DFT results

Formula & Space group & Functional & Result \\
\hline
cubic TaMn & Pm$\bar{3}$m & PBEsol & electronic density of states near the Fermi level (within about 0.2 eV) 0.279 states/eV per atom; average Fermi velocity 6.221 10⁵ m/s; arithmetic mean of the Voigt and Reuss shear moduli 117.1 GPa; Young's modulus E in the Hill approximation 305.6 GPa; elastic constant C$_{11}$ 502.3 GPa; elastic constant C$_{12}$ 140.3 GPa \\
trigonal ZnIr$_{2}$Sn$_{2}$ & P$\bar{3}$m1 & r²SCAN & average volume per atom 18.1 Å3/atom \\